Calculated properties

* zinc-blende Ge0.5Si0.5, interstitial Ni atom (Ni_i): r2SCAN nearest-neighbor Ni-Si distance (charge state 0) 2.29 Å
* one Ga atom on free-standing pristine monolayer h-BN: RPBE on r²SCAN+rVV10 geometries (remark: not checked against measurements) penetration barrier through the sheet from the landing site 6.78 eV
* bare W(110), MoCl5 adsorbed on a full inhibitor layer of p-toluidine (bound by toluidine → C7H8N* + ½ H2; 2.0 per nm²), 1.48 nm² cell: r²SCAN+rVV10 (remark: not checked against measurements; the adsorbed precursor is ionized, so this holds only at about one per cell) molecular E_ads, negative for exothermic adsorption -3.10 eV
* alpha-Al2O3 [R-3c, no. 167], substitutional P impurity at the Al site (P_Al), in its lowest form at each charge: HSE06 (remark: the supercell may bias an open shell's anisotropy; not checked against measurements) (0/-1) charge transition level above the VBM at -1.5% hydrostatic volume change 6.208 eV, (0/-1) charge transition level above the VBM at +1.5% hydrostatic volume change 6.065 eV, thermodynamic transition level ε(0/-1) relative to the valence band maximum under -2% biaxial strain in the (001) plane 6.554 eV, thermodynamic transition level ε(0/-1) relative to the valence band maximum under +2% biaxial strain in the (001) plane 5.536 eV